Computed values

[rev-vdW-DF2] adsorbed TaI2 species on the N-terminated (10-11) facet of ε-phase TaN (remark: some starts fell apart, so it may be short-lived): total net Bader charge summed over the adsorbate atoms = 0.30 e, adsorbate-induced work function change, one adsorbate per 1.12 nm² = -0.16 eV, wavenumber of the stiffest harmonic adsorbate mode = 196 1/cm
[transition-state theory on rev-vdW-DF2//r2SCAN+rVV10] clean Si(001)-(2×1) with a top layer of Ge, reaction SiHCl3(g) → SiHCl2* + Cl* (dissociative adsorption; the two halves go to the two atoms of one dimer) at whichever two nearby dimer atoms give the lowest path (bare Ge and bare Ge), 2.36 nm² cell (remark: r2SCAN+rVV10 missed its lab check on barriers): log10 of the reaction rate per free site in s⁻¹ from the gas at 1 Torr and 400 °C = 0.3, log10 of the reaction rate per free site in s⁻¹ from the gas at 1 Torr and 600 °C = 0.5, log10 of the reaction rate per free site in s⁻¹ from the gas at 1 Torr and 800 °C = 0.7, log10 of the reaction rate per free site in s⁻¹ from the gas at 1 Torr and 1000 °C = 0.8, base-10 logarithm of the rate constant (s⁻¹) at 400 °C, with the adsorbed state as the initial state = 8.8, base-10 logarithm of the rate constant (s⁻¹) at 600 °C, with the adsorbed state as the initial state = 9.5
[r2SCAN with a full core hole] amorphous In-Ga-Zn-O (In:Ga:Zn = 1:1:4), O atom (neighbours Ga at 1.83 Å (which has 4 O), Zn at 1.92 Å (4 O), Zn at 1.98 Å (4 O)), defect-free, quenched sample 2, 1 eV broadening, energy scale calibrated to ZnO's measured peak (remark: not checked against measurements; a learned potential made the glass): cross section at the 1st of 2 maxima in the O K-edge NEXAFS spectrum = 1.31 Mb, O K-edge XAS intensity at the top of peak 2 of 2 (as a cross section) = 0.92 Mb
[DFT (PBEsol)] perovskite-type SrTiO3/BaTiO3 superlattice with (001) interfaces, 2 and 2 cation planes in turn, stress-free, space group Cm, pseudocubic axes a ≤ b (remark: not checked against measurements; its symmetry isn't settled): unit-cell edge length a = 3.939 Å, lattice constant b = 3.939 Å, length of lattice vector c = 3.946 Å, volume per formula unit = 61.24 Å^3, average bond angle at anions shared by neighboring octahedra = 173.7 degrees, maximum lattice angle deviation from 90° = 0.1 degrees
[r2SCAN+rVV10] planar-constrained hexagonal h-GaN with 8.33% of the cations replaced by Sb, stress-free, one quasi-random Ga44Sb4N48 cell: volume/cation = 23.23 Å^3, c/a = 1.408
[r2SCAN+rVV10//rev-vdW-DF2] MoSi2(10-11) surface reaction SiBr2Cl2* → SiBr2Cl* + Cl* (hexagonal crystal structure, Si-terminated slab) (remark: the same calculation in rev-vdW-DF2 missed its lab check): energy barrier for the surface reaction from the adsorbed initial state = 0.88 eV, transition-state level on the energy profile, with the gas-phase reactant as zero = 0.37 eV
[ωB97M-V//ωB97X-D3(BJ)] gaseous Sn(NHMe)4, name: tetrakis(methylamido)tin: energy change of the cation on relaxation from the neutral geometry = -0.69 eV
[r2SCAN+rVV10] Cu(111) under a methylated silica monolayer that faces it with 4 Si–H groups per Si8O12 cell, a model of a low-k dielectric (remark: an idealized interface): d_min(Cu-H) = 1.94 Å, d_min(Cu-O) = 3.76 Å, d_min(Cu-Si) = 3.37 Å, work function including the monolayer's own dipole = 3.07 eV, Bader charge of the monolayer per cell = -0.05 e
[optB88-vdW//rev-vdW-DF2] AlCpCl2 adsorbed on Al/Rh-terminated RhAl(110) (remark: the same calculation in rev-vdW-DF2 missed its lab check on binding energies): harmonic-oscillator adsorption free energy at 10 Pa, 200 °C = -1.09 eV, harmonic-oscillator adsorption free energy at 10 Pa, 300 °C = -0.79 eV, harmonic-oscillator adsorption free energy at 10 Pa, 400 °C = -0.49 eV
[LAK on r2SCAN geometries] amorphous In-Ga-Zn-O (In:Ga:Zn = 5:1:6), O atom (bonded to 1 Ga and 3 Zn; 3.85 Å from the defect) at an O vacancy (charge 0; the missing O was bonded to 1 In, 1 Ga and 2 Zn; nearest metals Ga at 1.7 Å, In at 1.8 Å, Zn at 1.9 Å, Zn at 2.8 Å and Zn at 2.9 Å) (remark: such values missed their lab check; a learned potential made the glass): ¹⁷O C_Q = 4.04 MHz
[DD-r2SCAN] beta-Ga2O3 [C2/m], interstitial N, in its lowest form at each charge (remark: not checked against measurements): relaxation volume in charge state 0 = 10.2 Å^3
[DFT (r2SCAN)] amorphous In-Ga-Zn-O (In:Ga:Zn = 3:1:1), O atom (of a hydroxyl; neighbours In at 2.20 Å (which has 6 O), In at 2.24 Å (6 O); H at 0.970 Å; 0.97 Å from the defect) at interstitial H (charge -1; as a hydroxyl; nearest metals In at 2.6 Å, In at 2.6 Å, In at 3.2 Å, Ga at 3.3 Å and Zn at 3.7 Å) (remark: not checked against measurements; a learned potential made the glass; metals trap two of the electrons, and in HSE06 such forms are almost never as stable as charge +1; without the cell's charged background, about 0.2 eV higher per unit of positive charge; with the core hole its sign may differ): initial-state O 1s binding energy relative to the average for oxygen in the defect-free film = 0.73 eV, initial-state ΔBE(O 1s) vs. the same atom without the defect = 1.12 eV
[r2SCAN+rVV10] bare W(110), reaction SiMe2(nOct)(NMe2) → C12H28NSi* + H* (by C-H scission; SiMe2(nOct)(NMe2) = (dimethylamino)dimethyl(octyl)silane), 1.48 nm² cell (remark: crowded by its periodic images): net Bader charge of the reacting W atom at the TS = 0.23 e, net Bader charge of the reacting C atom at the TS = -1.01 e, net Bader charge of the reacting H atom at the TS = -0.11 e
[LAK on r2SCAN geometries] amorphous In-Zn oxide (In:Zn = 5:1), H atom (neighbours In at 1.93 Å (which has 4 O), In at 2.33 Å (5 O); nearest O at 2.63 and 2.73 Å) at interstitial H (charge -1; as H on metal; nearest metals In at 1.9 Å, In at 2.3 Å, Zn at 2.6 Å, Zn at 2.9 Å and In at 3.2 Å) (remark: such values missed their lab check, which had only other elements; a learned potential made the glass; usually not the lowest form at this charge): ²H NMR quadrupolar coupling parameter C_Q = 0.028 MHz, asymmetry η_Q of the quadrupole coupling tensor = 0.49
[r2SCAN + harmonic transition-state theory] threefold-coordinated Ge atom with one dangling bond and three Ge neighbours, near the interface between GeO2 and Ge(001), 0.9 Å into the Ge from interface 1, total charge 0, reaction: Ge-H + HF → Ge-F + H2 (remark: one path at one site in one model; only H's modes are counted; no tunnelling; not checked against measurements): forward kinetic isotope effect, k_H/k_D, at 125 °C = 3.2, forward kinetic isotope effect, k_H/k_D, at 400 °C = 2.1, hydrogen-to-deuterium isotope effect on the backward reaction rate at 125 °C = 2.0, hydrogen-to-deuterium isotope effect on the backward reaction rate at 400 °C = 2.0
[vdW-DF2] benzotriazole adsorbed on bare RuAl(110), coverage 1.00 per nm², intact: d_min(N_ads-Ru_surf) = 2.11 Å
[DFT (r2SCAN)] Ag [Fm-3m], Nb substituting for Ag at the (111) coherent twin boundary (remark: not checked against measurements): segregation energy at the site closest to the fault plane (negative = bound) = 0.041 eV, E_seg at the most stable site near the fault, negative for binding = 0.010 eV
[LDA on r2SCAN+rVV10 geometries] substitutional Al_Zr defect at the (010) 180° domain wall of Pca2_1 ZrO2, with the tetragonal pattern kept and the polar layers in register, charge -1, defect at (0, 0, 0) of the non-polar parent's cell, one defect per 54 Å² of wall, wall moving with oxygen staying in its cation tetrahedron (remark: not checked against measurements): domain-wall motion barrier without the defect, for the same wall area = 0.174 eV
[DFT (r2SCAN)] 4H-SiC [P63mc], K on C's site, on the 2b site with 4 Si neighbours at a mean 1.88 Å (remark: the spin is unsure): number of unpaired electrons in the -2 charge state = 1, K site-projected magnetic moment inside the PAW augmentation sphere, defect charge -2 = 0.02 μB
[r2SCAN-D4//ωB97X-D3(BJ)] gaseous WCl5(OH), name: pentachloro(hydroxo)tungsten (remark: not checked against measurements): first adiabatic ionization energy = 9.80 eV, VEA = 3.30 eV, adiabatic EA = 3.59 eV, VDE (anion) = 3.71 eV
[r2SCAN ΔSCF on r2SCAN+rVV10 geometries] pristine Ru(0001), C atom (in CO; bonded to O, and to 3 Ru of the surface) of reacted RuCpEt(CO)2 (split into C8H10ORu (on Ru) and CO (on Ru)), coverage 0.99 per nm² (remark: its lab check passed, but had no case like this; other products may be lower): C 1s BE (vs. E_F, one-point calibration to experiment) = 284.93 eV
[HSE06 (partly with r2SCAN force constants) + T-matrix and Boltzmann transport] Si, Mn_Si, neutral, 3 unpaired electrons, 1e20 defects/cm³ (remark: the same calculation in r2SCAN missed its lab check; leaves out scattering by the defect's spin or reorientation; rough, as its electronic state depends on the k-points): average phonon-defect scattering rate at 1 THz due to force-constant changes only = 4.7 ns⁻¹, average phonon-defect scattering rate at 1.5 THz due to force-constant changes only = 66 ns⁻¹, average phonon-defect scattering rate at 2 THz due to force-constant changes only = 680 ns⁻¹, average phonon-defect scattering rate at 3 THz due to force-constant changes only = 270 ns⁻¹, average phonon-defect scattering rate at 4 THz due to force-constant changes only = 170 ns⁻¹, average phonon-defect scattering rate at 6 THz due to force-constant changes only = 130 ns⁻¹
[transition-state theory on optB88-vdW//r2SCAN+rVV10] clean TiN(100) surface, reaction Mo(PhEt)2 → C16H19Mo* + H* (by C-H scission, on the surface's metal atoms; Mo(PhEt)2 = bis(ethylbenzene)molybdenum) at a full inhibitor layer of butylphosphonic acid (bound by BuPO3H2 → PC4H10O3* + ½ H2; 5.6 per nm²), 1.78 nm² cell, gas at 10 Pa (remark: not checked against measurements; a surface atom is drawn up, over an unknown barrier; from a constrained structure, not a true saddle; its electronic state is in doubt; with estimated vibrations): E_a(from adsorbed state, 250 °C) in the Arrhenius rate law = 8.45 eV, log10 of the rate constant from the adsorbed state in s⁻¹ at 250 °C = -68.6, log10 of the reactive uptake coefficient at 250 °C = -81.1
[r2SCAN-D4//ωB97X-D3(BJ)] gas-phase dissociative ionization e⁻ + HfCp2(OH) → HfCp2⁺ + OH + 2 e⁻ (remark: not checked against measurements): 0 K thermochemical threshold energy = 10.82 eV
[r2SCAN + transition-state theory with r2SCAN vibrations] AlHf [Cmcm], stoichiometric crystal (remark: this method missed its lab check on diffusion in compounds; a lower path may exist): diffusion activation energy Q in the a direction at 300 °C for net transport of entire formula units (not tracer diffusion) = 4.81 eV, log10 D_a of whole formula units (D_a in cm²/s, net transport along a, not tracer) at 100 °C = -64.5, log10 D_a of whole formula units (D_a in cm²/s, net transport along a, not tracer) at 300 °C = -41.8, log10 D_a of whole formula units (D_a in cm²/s, net transport along a, not tracer) at 400 °C = -35.5, frequency factor D_0 for net diffusion of complete formula units along [100], not tracer diffusion = 3 cm²/s, activation volume for net-transport (non-tracer) diffusion of whole formula units along the a axis = 0.80 atomic volumes
[LAK on r2SCAN geometries] low-density a-InGaZnO4 model with ρ = 5.53 g·cm⁻³, O atom (bonded to 2 In and 2 Zn; 3.46 Å from the defect) at interstitial H (charge -1; as a hydroxyl; nearest metals Ga at 2.4 Å, Zn at 2.5 Å, In at 3.1 Å, Ga at 3.4 Å and Zn at 3.6 Å) (remark: such values missed their lab check; a learned potential made the glass; metals trap two of the electrons, and in HSE06 such forms are almost never as stable as charge +1; includes a lasting rearrangement of the glass): ¹⁷O C_Q = 2.19 MHz
[transition-state theory on r2SCAN+rVV10] bare Cu(111) surface, reaction Ta(NMe2)5 → C10H29N5Ta* + H* (by C-H scission; Ta(NMe2)5 = pentakis(dimethylamido)tantalum) at a full inhibitor layer of butanethiol (bound by BuSH → C4H9S* + ½ H2; 6.1 per nm²), 1.48 nm² cell, gas at 10 Pa (remark: not checked against measurements; a surface atom is drawn up, over an unknown barrier; from a constrained structure, not a true saddle; with estimated vibrations): lg(A/s⁻¹) for the forward reaction of the adsorbed reactant, T = 250 °C = 14.1, log10 of the rate constant from the adsorbed state in s⁻¹ at 250 °C = -36.5
[DFT (r2SCAN)] Mo [Im-3m], in hydrostatic tension (remark: not checked against measurements; approximate; only a few wavevectors were tested): soft-phonon-limited theoretical strength (true stress) = 32.5 GPa, mean linear engineering strain at the first instability = 5.9 %
[hybrid DFT (HSE06)] AlN, Cl_i, in the lowest form on its migration path (remark: not checked against measurements): lowest eigenvalue of the elastic dipole tensor in charge state +1, with the Fermi level at the VBM (positive for lattice expansion) = 10.2 eV, P_2 (principal elastic dipole components ordered P_1 ≤ P_2 ≤ P_3, positive = expansive), q = +1, E_F = E_VBM = 17.0 eV, elastic dipole tensor, max. principal value (q = +1, E_F at VBM, > 0 for expansion) = 35.8 eV
[a mean-field microkinetic model on RPBE//rev-vdW-DF2 (worse than guessing on published processes)] three-reactant thermal ALD of rhodium on the Rh(111) facet, with a RhH(PF3)4 dose, then an O2 dose, then a H2 dose, doses: 10 Pa for 2 s then 100 Pa for 10 s then 100 Pa for 10 s, with 5 s purges (remark: this model missed its lab check; no growth of Rh; that may be false, as this functional puts deposition too far uphill): net growth per cycle (GPC) of Rh at 100 °C = 0.00 atoms/nm², net growth per cycle (GPC) of Rh at 200 °C = 0.00 atoms/nm², net growth per cycle (GPC) of Rh at 300 °C = 0.00 atoms/nm²
[ωB97M-V/C-PCM//B3LYP-D4] reaction of the F⁻ anion with Ge(SiH3)(OH)2–SiH3 (model compound for SiGe) that cleaves the Ge–Si linkage in water, 3 further explicit waters, etchant at 1 mol/L, associative path (remark: this method missed its lab check): relative Gibbs energy of the post-reaction complex (25 °C, separated reactants as zero) = -8.1 kJ/mol
[RPBE on r2SCAN+rVV10 geometries] Cu single atom on free-standing 1L 1H-MoS2 with an opposite-face S divacancy at minimum separation, at 2% biaxial tensile strain (remark: not checked against measurements): ΔE‡ for passage through the sheet, relative to the landing site = 2.34 eV